DFT-LDA run on Cu4SnPbSe6 [Cm] finished: electronic density of states near the Fermi level (within about 0.4 eV) = 0.389 states/eV per atom
PET-OMAD-S (machine-learned potential) run on ZrOsIrAl [#216] (remark: without LO-TO splitting) finished: highest-frequency Γ mode without LO–TO splitting = 284 cm-1